First-principles data

transition-state theory on r2SCAN+rVV10 gives the reaction Ru(EtCp)(NC4H4) → Ru(EtCp)* + NC4H4* (Ru(EtCp)(NC4H4) = (ethylcyclopentadienyl)(pyrrolyl)ruthenium) at a full inhibitor layer of acetic acid (bound by AcOH → C2H3O2* + ½ H2; 7.6 per nm²) on bare Ru(0001) (1.57 nm² cell, gas at 10 Pa) (remark: not checked against measurements; a structure isn't fully relaxed; a surface atom is drawn up, over an unknown barrier; from a constrained structure, not a true saddle; its electronic state is in doubt; the inhibitors move aside, over an unknown barrier; with estimated vibrations) a log10 of the forward prefactor in s⁻¹ at 250 °C, with the adsorbed state as the initial state of 12.9 and a log k (base 10, k in s⁻¹) for the surface reaction from the adsorbed state at 250 °C of -63.9.
transition-state theory on r2SCAN+rVV10 predicts that the reaction [C6H6N]* + Mo(PhEt)2 → [C6H6N]Mo(PhEt)* + PhEt (Mo(PhEt)2 = bis(ethylbenzene)molybdenum) at a full inhibitor layer of aniline (bound by aniline → C6H6N* + ½ H2; 4.5 per nm²) on bare TiN(100) (1.78 nm² cell, gas at 10 Pa) (remark: not checked against measurements; from a constrained structure, not a true saddle; with estimated vibrations) has a log10 of the forward prefactor in s⁻¹ at 250 °C, with the adsorbed state as the initial state of 12.8 and a log k (base 10, k in s⁻¹) for the surface reaction from the adsorbed state at 250 °C of -46.3.
transition-state theory on r2SCAN+rVV10 gives the reaction [CH3O3S]* + Ru(EtCp)2 → EtCp* + [CH3O3S]Ru(EtCp) (Ru(EtCp)2 = bis(ethylcyclopentadienyl)ruthenium) at a full inhibitor layer of methanesulfonic acid (bound by MeSO3H + OH* → CH3SO3* + H2O; 0.7 per nm²) on methylated amorphous SiO2 (a model of SiOCH), with 2.8 Si-CH3 and 1.4 OH per nm² (1.45 nm² cell, gas at 10 Pa) (remark: not checked against measurements; a higher saddle may lie on the way; from a constrained structure, not a true saddle; one patch of a glass that a learned potential made; the slab may have a lower form; with estimated vibrations) a log10 of the forward prefactor in s⁻¹ at 250 °C, with the adsorbed state as the initial state of 13.2 and a log k (base 10, k in s⁻¹) for the surface reaction from the adsorbed state at 250 °C of -24.7.
transition-state theory on r2SCAN+rVV10 predicts that the reaction MoCl5 → MoCl4* + Cl* at a full inhibitor layer of acetylacetone (enol) (bound by Hacac + OH* → C5H7O2* + H2O; 3.3 per nm²), less one molecule per cell, on amorphous HfO2 with 6.7 OH/nm² (in-plane cell area 1.19 nm², pressure of the gas 10 Pa) (remark: not checked against measurements; from a constrained structure, not a true saddle; one patch of a glass that a learned potential made; the top may be a constrained point on the way into the layer; with estimated vibrations) has a log10 of the forward prefactor in s⁻¹ at 400 °C, with the adsorbed state as the initial state of 12.0 and a log k (base 10, k in s⁻¹) for the surface reaction from the adsorbed state at 400 °C of 8.2.
transition-state theory on r2SCAN+rVV10 gives the reaction O-H* + Hf(NMe2)4 → O-Hf(NMe2)3* + HNMe2 (Hf(NMe2)4 = tetrakis(dimethylamido)hafnium) at a full inhibitor layer of aniline (bound by aniline + OH* → C6H6N* + H2O; 4.5 per nm²) on amorphous Al2O3 with 7.2 OH/nm² (in-plane cell area 1.11 nm², pressure of the gas 10 Pa) (remark: not checked against measurements; from a constrained structure, not a true saddle; one patch of a glass that a learned potential made; the slab has a lower form; with estimated vibrations) a log10 of the forward prefactor in s⁻¹ at 250 °C, with the adsorbed state as the initial state of 9.9 and a log k (base 10, k in s⁻¹) for the surface reaction from the adsorbed state at 250 °C of -86.8.
transition-state theory on r2SCAN+rVV10 predicts that the reaction Ru(dmbd)(CO)3 → Ru(dmbd)(CO)2* + CO* (Ru(dmbd)(CO)3 = tricarbonyl(2,3-dimethylbutadiene)ruthenium) on pristine Co(0001) (in-plane cell area 0.84 nm², pressure of the gas 10 Pa) (remark: this method missed its lab check on sticking probabilities) has a log10 of the forward prefactor in s⁻¹ at 250 °C, with the adsorbed state as the initial state of 13.3 and a log k (base 10, k in s⁻¹) for the surface reaction from the adsorbed state at 250 °C of 12.3.
transition-state theory on r2SCAN+rVV10 gives the reaction TiCl4 → TiCl3* + Cl* on disordered RuO2 layer on Ru(0001), with 3.8 OH per nm² (a model of ruthenium's native oxide) (1.57 nm² cell, gas at 10 Pa) (remark: this method missed its lab check on sticking probabilities; a lower path may exist; a structure isn't fully relaxed; its electronic state is in doubt; one patch of a glass that a learned potential made; the reference surface relaxed to a lower form) a log10 of the forward prefactor in s⁻¹ at 250 °C, with the adsorbed state as the initial state of 13.2 and a log k (base 10, k in s⁻¹) for the surface reaction from the adsorbed state at 250 °C of 3.0.
transition-state theory on r2SCAN+rVV10 predicts that the reaction O-H* + HfCl4 → O-HfCl3* + HCl at a full inhibitor layer of 3-hexyne (bound by hexyne + H* → C6H11*; 2.8 per nm²) on Cu2O(100) surface bearing 5.6 bridging OH groups per nm², representing the native oxide of copper (in-plane cell area 1.43 nm², pressure of the gas 10 Pa) (remark: not checked against measurements; a higher saddle may lie on the way; an unconfirmed saddle; the rate leaves out the wait in a deeper state, so may be far too fast; with estimated vibrations) has a log10 of the forward prefactor in s⁻¹ at 250 °C, with the adsorbed state as the initial state of 13.1 and a log10 of the reactive uptake coefficient at 250 °C of 0.0.
transition-state theory on r2SCAN+rVV10 predicts that the reaction Hf(NEtMe)4 → Hf(NEtMe)3* + NEtMe* (Hf(NEtMe)4 = tetrakis(ethylmethylamido)hafnium) at a full inhibitor layer of ethanol (bound by EtOH → C2H5O* + ½ H2; 6.7 per nm²) on bare W(110) (1.48 nm² cell, gas at 10 Pa) (remark: not checked against measurements; from a constrained structure, not a true saddle; the inhibitors move aside, over an unknown barrier; with estimated vibrations) has a log10 of the forward prefactor in s⁻¹ at 250 °C, with the adsorbed state as the initial state of 9.6 and a log k (base 10, k in s⁻¹) for the surface reaction from the adsorbed state at 250 °C of -44.6.
transition-state theory on r2SCAN+rVV10 predicts that the reaction Ru(tmm)(CO)3 → Ru(tmm)(CO)2* + CO (Ru(tmm)(CO)3 = tricarbonyl(trimethylenemethane)ruthenium) at a full inhibitor layer of hexafluoroacetylacetone (enol) (bound by Hhfac + NH2* → C5HO2F6* + NH3; 1.7 per nm²) on amorphous Si3N4, surface groups: 4.3 NH2/nm² + 4.3 NH/nm² (in-plane cell area 1.16 nm², pressure of the gas 10 Pa) (remark: not checked against measurements; an unconfirmed saddle; its edge-sharing tetrahedra may be unusually reactive; one patch of a glass that a learned potential made; the slab has a lower form; with estimated vibrations) has a log10 of the forward prefactor in s⁻¹ at 250 °C, with the adsorbed state as the initial state of 13.5 and a log k (base 10, k in s⁻¹) for the surface reaction from the adsorbed state at 250 °C of -10.4.
transition-state theory on r2SCAN+rVV10 gives the reaction MoCl5 → MoCl4* + Cl* at a full inhibitor layer of acetylacetone (enol) (bound by Hacac + OH* → C5H7O2* + H2O; 2.0 per nm²), less one molecule per cell, on amorphous TiO2 with 4.1 OH/nm² (in-plane cell area 1.46 nm², pressure of the gas 10 Pa) (remark: not checked against measurements; from a constrained structure, not a true saddle; one patch of a glass that a learned potential made; the true top may be higher; with estimated vibrations) a log10 of the forward prefactor in s⁻¹ at 400 °C, with the adsorbed state as the initial state of 11.9 and a log k (base 10, k in s⁻¹) for the surface reaction from the adsorbed state at 400 °C of 6.8.
transition-state theory on r2SCAN+rVV10 predicts that the reaction MoCl5 → MoCl4* + Cl* at a full inhibitor layer of trichloro(propyl)silane (bound by Si(nPr)Cl3 → SiC3H7* + 3 Cl*; 2.0 per nm²), less one molecule per cell, on pristine Mo(110) (in-plane cell area 1.54 nm², pressure of the gas 10 Pa) (remark: not checked against measurements; an unconfirmed saddle; the inhibitors move aside, over an unknown barrier; the reference layer relaxed to a lower form; with estimated vibrations) has a log10 of the forward prefactor in s⁻¹ at 400 °C, with the adsorbed state as the initial state of 13.2 and a log k (base 10, k in s⁻¹) for the surface reaction from the adsorbed state at 400 °C of 9.9.
transition-state theory on r2SCAN+rVV10 gives the reaction HCOOH → CHO2* + H* (by C-H scission) on bare Cu(111) (0.88 nm² cell, gas at 10 Pa) (remark: this method missed its lab check on sticking probabilities; with estimated vibrations) a log10 of the forward prefactor in s⁻¹ at 250 °C, with the adsorbed state as the initial state of 12.9 and a log k (base 10, k in s⁻¹) for the surface reaction from the adsorbed state at 250 °C of 4.1.